According to DFT-r2SCAN, a Zn atom (bonded to 5 O; 3.04 Å from the defect) at interstitial H (charge -1; as H on metal; nearest metals Ga at 1.7 Å, Ga at 1.8 Å, Zn at 2.7 Å, Zn at 3.0 Å and Ga at 3.1 Å) in amorphous Ga-Zn oxide (Ga:Zn = 2:1) (remark: not checked against measurements; a learned potential made the glass; usually not the lowest form at this charge; without the cell's charged background, about 0.2 eV higher per unit of positive charge; with the core hole its sign may differ) has an initial-state ΔBE(Zn 1s) vs. the Zn mean in the defect-free film of 0.09 eV and an initial-state Zn 1s core-level binding energy shift relative to the same atom in the defect-free structure of -0.10 eV. At the DFT-r2SCAN level, a Zn atom (bonded to 4 O; 3.66 Å from the defect) at an O vacancy holding two H (charge +2; as one H on metal and a hydroxyl; the missing O was bonded to 4 Zn; nearest metals Zn at 1.9 Å, Zn at 2.0 Å, Zn at 2.4 Å, Zn at 2.7 Å and Zn at 3.5 Å) in amorphous GaZnO_x (Ga/Zn = 1/5) (remark: not checked against measurements; a learned potential made the glass; without the cell's charged background, about 0.2 eV higher per unit of positive charge; with the core hole its sign may differ) shows an initial-state ΔBE(Zn 1s) vs. the Zn mean in the defect-free film of -0.02 eV and an initial-state Zn 1s core-level binding energy shift relative to the same atom in the defect-free structure of 0.05 eV. According to DFT-r2SCAN, a Zn atom (bonded to 4 O; 3.40 Å from the defect) at interstitial H (charge -1; as a hydroxyl; nearest metals Zn at 2.4 Å, Zn at 2.4 Å, Zn at 2.7 Å, Zn at 2.7 Å and Zn at 3.0 Å) in amorphous InZnO_x (In/Zn = 1/5) (remark: not checked against measurements; a learned potential made the glass; it may ionize in a larger cell; metals trap two of the electrons, and in HSE06 such forms are almost never as stable as charge +1; includes a lasting rearrangement of the glass; without the cell's charged background, about 0.2 eV higher per unit of positive charge; with the core hole its sign may differ) has an initial-state ΔBE(Zn 1s) vs. the Zn mean in the defect-free film of -0.05 eV and an initial-state Zn 1s core-level binding energy shift relative to the same atom in the defect-free structure of 0.23 eV. According to DFT-r2SCAN, a Zn atom (bonded to 4 O; 3.96 Å from the defect) at an O vacancy (charge 0; the missing O was bonded to 4 In; nearest metals In at 1.8 Å, In at 1.9 Å, In at 1.9 Å, In at 3.6 Å and In at 3.7 Å) in amorphous In-Ga-Zn oxide (In:Ga:Zn = 5:1:3) (remark: not checked against measurements; a learned potential made the glass; with the core hole its sign may differ) has an initial-state ΔBE(Zn 1s) vs. the Zn mean in the defect-free film of 0.11 eV and an initial-state Zn 1s core-level binding energy shift relative to the same atom in the defect-free structure of -0.04 eV. At the DFT-r2SCAN level, a Zn atom (bonded to 3 O; to 4 O without the defect; 2.22 Å from the defect) at interstitial H (charge -1; as a hydroxyl; nearest metals Zn at 2.2 Å, Zn at 2.4 Å, Zn at 2.5 Å, Zn at 2.5 Å and Zn at 2.6 Å) in amorphous InZnO_x (In/Zn = 1/2) (remark: not checked against measurements; a learned potential made the glass; it may ionize in a larger cell; metals trap two of the electrons, and in HSE06 such forms are almost never as stable as charge +1; includes a lasting rearrangement of the glass; without the cell's charged background, about 0.2 eV higher per unit of positive charge; with the core hole its sign may differ) shows an initial-state ΔBE(Zn 1s) vs. the Zn mean in the defect-free film of 1.06 eV and an initial-state Zn 1s core-level binding energy shift relative to the same atom in the defect-free structure of 0.90 eV. At the DFT-r2SCAN level, a Zn atom (bonded to 5 O; to 4 O without the defect; 2.83 Å from the defect) at an O vacancy (charge +2; the missing O was bonded to 1 Ga and 2 Zn; nearest metals Zn at 1.9 Å, Ga at 2.4 Å, Zn at 2.4 Å, Ga at 2.7 Å and Zn at 2.8 Å) in amorphous GaZnO_x (Ga/Zn = 1/1) (remark: not checked against measurements; a learned potential made the glass; without the cell's charged background, about 0.2 eV higher per unit of positive charge; with the core hole its sign may differ) shows an initial-state ΔBE(Zn 1s) vs. the Zn mean in the defect-free film of 0.16 eV and an initial-state Zn 1s core-level binding energy shift relative to the same atom in the defect-free structure of -0.09 eV. According to DFT-r2SCAN, a Zn atom (bonded to 3 O; 3.97 Å from the defect) at an O vacancy with one H 4.0 Å away (charge +1; as H on metal; the missing O was bonded to 1 In and 2 Zn; the metals nearest to the vacant site are Zn at 1.8 Å, In at 2.2 Å, Zn at 2.3 Å, In at 2.8 Å and Ga at 3.1 Å) in a-InGaZnO4 cooled at a rate of 270 × 10¹² K/s (remark: not checked against measurements; a learned potential made the glass; includes a lasting rearrangement of the glass; without the cell's charged background, about 0.2 eV higher per unit of positive charge; with the core hole its sign may differ) has an initial-state ΔBE(Zn 1s) vs. the Zn mean in the defect-free film of 0.63 eV and an initial-state Zn 1s core-level binding energy shift relative to the same atom in the defect-free structure of -0.18 eV. According to DFT-r2SCAN, a Zn atom (bonded to 4 O; 3.91 Å from the defect) at interstitial H (charge -1; as H on metal; nearest metals Zn at 1.6 Å, In at 2.0 Å, In at 2.7 Å, Zn at 2.7 Å and Zn at 2.8 Å) in amorphous InZnO_x (In/Zn = 1/1) (remark: not checked against measurements; a learned potential made the glass; usually not the lowest form at this charge; includes a lasting rearrangement of the glass; without the cell's charged background, about 0.2 eV higher per unit of positive charge; with the core hole its sign may differ) has an initial-state ΔBE(Zn 1s) vs. the Zn mean in the defect-free film of 0.07 eV and an initial-state Zn 1s core-level binding energy shift relative to the same atom in the defect-free structure of 0.12 eV. At the DFT-r2SCAN level, a Zn atom (bonded to 4 O; 2.46 Å from the defect) at an O vacancy holding one H (charge -1; as H on metal; the missing O was bonded to 1 Ga and 2 Zn; nearest metals Zn at 1.4 Å, Ga at 1.8 Å, Zn at 2.0 Å, Zn at 3.4 Å and In at 3.6 Å) in amorphous indium gallium zinc oxide with an atomic ratio of In:Ga:Zn = 1:1:4 (remark: not checked against measurements; a learned potential made the glass; it may ionize in a larger cell; metals trap two of the electrons, and in HSE06 such forms are almost never as stable as charge +1; without the cell's charged background, about 0.2 eV higher per unit of positive charge; with the core hole its sign may differ) shows an initial-state ΔBE(Zn 1s) vs. the Zn mean in the defect-free film of -0.46 eV and an initial-state Zn 1s core-level binding energy shift relative to the same atom in the defect-free structure of -0.06 eV. According to DFT-r2SCAN, a Zn atom (bonded to 4 O; 3.88 Å from the defect) at an O vacancy (charge +2; the missing O was bonded to 1 In, 1 Ga and 2 Zn; nearest metals Zn at 2.1 Å, Zn at 2.3 Å, In at 2.4 Å, Ga at 2.4 Å and Zn at 3.3 Å) in amorphous In-Ga-Zn oxide (In:Ga:Zn = 2:1:3) (remark: not checked against measurements; a learned potential made the glass; without the cell's charged background, about 0.2 eV higher per unit of positive charge; with the core hole its sign may differ) has an initial-state ΔBE(Zn 1s) vs. the Zn mean in the defect-free film of 0.06 eV and an initial-state Zn 1s core-level binding energy shift relative to the same atom in the defect-free structure of 0.15 eV. According to DFT-r2SCAN, a Zn atom (bonded to 4 O; 3.18 Å from the defect) at interstitial H (charge -1; as H on metal; nearest metals In at 1.9 Å, In at 2.0 Å, Ga at 2.7 Å, In at 3.1 Å and Zn at 3.2 Å) in amorphous In-Ga-Zn oxide (In:Ga:Zn = 2:3:1) (remark: not checked against measurements; a learned potential made the glass; usually not the lowest form at this charge; includes a lasting rearrangement of the glass; without the cell's charged background, about 0.2 eV higher per unit of positive charge; with the core hole its sign may differ) has an initial-state ΔBE(Zn 1s) vs. the Zn mean in the defect-free film of 0.07 eV and an initial-state Zn 1s core-level binding energy shift relative to the same atom in the defect-free structure of 0.13 eV. At the DFT-r2SCAN level, a Zn atom (bonded to 6 O; 3.61 Å from the defect) at an O vacancy (charge 0; the missing O was bonded to 1 In and 2 Ga; nearest metals Ga at 1.1 Å, Ga at 1.7 Å, In at 2.6 Å, In at 3.0 Å and Zn at 3.3 Å) in amorphous indium gallium zinc oxide with an atomic ratio of In:Ga:Zn = 2:1:1 (remark: not checked against measurements; a learned potential made the glass; with the core hole its sign may differ) shows an initial-state ΔBE(Zn 1s) vs. the Zn mean in the defect-free film of -0.26 eV and an initial-state Zn 1s core-level binding energy shift relative to the same atom in the defect-free structure of 0.12 eV. At the DFT-r2SCAN level, a Zn atom (bonded to 4 O; 3.73 Å from the defect) at interstitial H (charge +1; as a hydroxyl; nearest metals Zn at 2.4 Å, In at 2.5 Å, Zn at 2.5 Å, In at 2.9 Å and Zn at 3.1 Å) in amorphous InZnO_x (In/Zn = 2/1) (remark: not checked against measurements; a learned potential made the glass; without the cell's charged background, about 0.2 eV higher per unit of positive charge; with the core hole its sign may differ) shows an initial-state ΔBE(Zn 1s) vs. the Zn mean in the defect-free film of 0.05 eV and an initial-state Zn 1s core-level binding energy shift relative to the same atom in the defect-free structure of 0.09 eV. According to DFT-r2SCAN, a Zn atom (bonded to 5 O; to 4 O without the defect; 3.96 Å from the defect) at an O vacancy holding two H (charge +2; as one H on metal and a hydroxyl; the missing O was bonded to 1 In and 3 Zn; nearest metals In at 1.9 Å, Zn at 2.2 Å, Zn at 2.2 Å, Zn at 2.3 Å and In at 3.3 Å) in amorphous InZnO_x (In/Zn = 1/3) (remark: not checked against measurements; a learned potential made the glass; without the cell's charged background, about 0.2 eV higher per unit of positive charge; with the core hole its sign may differ) has an initial-state ΔBE(Zn 1s) vs. the Zn mean in the defect-free film of -0.28 eV and an initial-state Zn 1s core-level binding energy shift relative to the same atom in the defect-free structure of -0.11 eV. According to DFT-r2SCAN, a Zn atom (bonded to 4 O; 3.15 Å from the defect) at an O vacancy (charge +2; the missing O was bonded to 1 In and 2 Ga; nearest metals In at 2.2 Å, Ga at 2.4 Å, Ga at 2.8 Å, Ga at 2.9 Å and Zn at 3.0 Å) in amorphous indium gallium zinc oxide with an atomic ratio of In:Ga:Zn = 1:3:2 (remark: not checked against measurements; a learned potential made the glass; without the cell's charged background, about 0.2 eV higher per unit of positive charge; with the core hole its sign may differ) has an initial-state ΔBE(Zn 1s) vs. the Zn mean in the defect-free film of -0.09 eV and an initial-state Zn 1s core-level binding energy shift relative to the same atom in the defect-free structure of 0.01 eV. According to DFT-r2SCAN, a Zn atom (bonded to 4 O; 3.09 Å from the defect) at an O vacancy (charge 0; the missing O was bonded to 4 Zn; nearest metals Zn at 1.5 Å, Zn at 1.6 Å, Zn at 1.9 Å, Zn at 2.2 Å and Zn at 3.1 Å) in amorphous Ga-Zn oxide (Ga:Zn = 1:2) (remark: not checked against measurements; a learned potential made the glass; with the core hole its sign may differ) has an initial-state ΔBE(Zn 1s) vs. the Zn mean in the defect-free film of 0.20 eV and an initial-state Zn 1s core-level binding energy shift relative to the same atom in the defect-free structure of 0.12 eV. At the DFT-r2SCAN level, a Zn atom (bonded to 4 O; 3.64 Å from the defect) at an O vacancy (charge 0; the missing O was bonded to 1 In, 1 Ga and 1 Zn; nearest metals Ga at 1.7 Å, Zn at 1.9 Å, In at 2.4 Å, Zn at 3.0 Å and Zn at 3.5 Å) in amorphous indium gallium zinc oxide with an atomic ratio of In:Ga:Zn = 4:2:3 (remark: not checked against measurements; a learned potential made the glass; with the core hole its sign may differ) shows an initial-state ΔBE(Zn 1s) vs. the Zn mean in the defect-free film of -0.24 eV and an initial-state Zn 1s core-level binding energy shift relative to the same atom in the defect-free structure of 0.05 eV. According to DFT-r2SCAN, a Zn atom (bonded to 4 O; 3.19 Å from the defect) at interstitial H (charge -1; as H on metal; nearest metals Zn at 1.7 Å, Zn at 1.8 Å, Zn at 2.9 Å, Zn at 2.9 Å and In at 3.1 Å) in amorphous In-Ga-Zn oxide (In:Ga:Zn = 5:1:6) (remark: not checked against measurements; a learned potential made the glass; usually not the lowest form at this charge; without the cell's charged background, about 0.2 eV higher per unit of positive charge; with the core hole its sign may differ) has an initial-state ΔBE(Zn 1s) vs. the Zn mean in the defect-free film of -0.16 eV and an initial-state Zn 1s core-level binding energy shift relative to the same atom in the defect-free structure of -0.09 eV. At the DFT-r2SCAN level, a Zn atom (bonded to 5 O; 3.79 Å from the defect) at an O vacancy holding one H (charge -1; as H on metal; the missing O was bonded to 3 Ga; nearest metals Ga at 1.6 Å, Ga at 1.7 Å, Ga at 2.1 Å, Ga at 3.2 Å and Ga at 3.6 Å) in amorphous GaZnO_x (Ga/Zn = 5/1) (remark: not checked against measurements; a learned potential made the glass; metals trap two of the electrons; without the cell's charged background, about 0.2 eV higher per unit of positive charge; with the core hole its sign may differ) shows an initial-state ΔBE(Zn 1s) vs. the Zn mean in the defect-free film of -0.28 eV and an initial-state Zn 1s core-level binding energy shift relative to the same atom in the defect-free structure of -0.15 eV. At the DFT-r2SCAN level, a Zn atom (bonded to 4 O; 3.90 Å from the defect) at an O vacancy holding one H (charge +1; as H on metal; the missing O was bonded to 2 Ga and 2 Zn; nearest metals Zn at 1.8 Å, Ga at 1.9 Å, Ga at 2.4 Å, Zn at 2.4 Å and Ga at 3.5 Å) in amorphous In-Ga-Zn oxide (In:Ga:Zn = 1:3:6) (remark: not checked against measurements; a learned potential made the glass; without the cell's charged background, about 0.2 eV higher per unit of positive charge; with the core hole its sign may differ) shows an initial-state ΔBE(Zn 1s) vs. the Zn mean in the defect-free film of 0.14 eV and an initial-state Zn 1s core-level binding energy shift relative to the same atom in the defect-free structure of -0.08 eV. According to DFT-r2SCAN, a Zn atom (bonded to 4 O; 3.79 Å from the defect) at an O vacancy with one H 2.2 Å away (charge -1; as H on metal; the missing O was bonded to 2 In and 1 Zn; the metals nearest to the vacant site are In at 1.6 Å, Zn at 1.7 Å, In at 2.4 Å, Ga at 3.3 Å and In at 3.5 Å) in amorphous indium gallium zinc oxide with an atomic ratio of In:Ga:Zn = 3:1:1 (remark: not checked against measurements; a learned potential made the glass; it may ionize in a larger cell; metals trap two of the electrons, and in HSE06 such forms are almost never as stable as charge +1; without the cell's charged background, about 0.2 eV higher per unit of positive charge; with the core hole its sign may differ) has an initial-state ΔBE(Zn 1s) vs. the Zn mean in the defect-free film of -0.03 eV and an initial-state Zn 1s core-level binding energy shift relative to the same atom in the defect-free structure of 0.07 eV. According to DFT-r2SCAN, a Zn atom (bonded to 4 O; 2.74 Å from the defect) at an O vacancy (charge +2; the missing O was bonded to 1 In and 2 Ga; nearest metals In at 2.4 Å, Ga at 2.4 Å, Zn at 2.7 Å, Zn at 2.8 Å and Zn at 3.0 Å) in amorphous indium gallium zinc oxide with an atomic ratio of In:Ga:Zn = 1:2:1 (remark: not checked against measurements; a learned potential made the glass; without the cell's charged background, about 0.2 eV higher per unit of positive charge; with the core hole its sign may differ) has an initial-state ΔBE(Zn 1s) vs. the Zn mean in the defect-free film of -0.42 eV and an initial-state Zn 1s core-level binding energy shift relative to the same atom in the defect-free structure of 0.04 eV.